Computed values

r²SCAN gives recoil-free γ-ray resonance absorption by iridium-193 in La₂IrO₅ (I4/m, no. 87) an iridium isomer shift referenced to metallic iridium of 0.78 mm/s.
HSE gives LiCeTiO₄ (P4/nmm, no. 129) a size of the largest magnetic moment inside any cerium atomic sphere of 0.94 μ_B.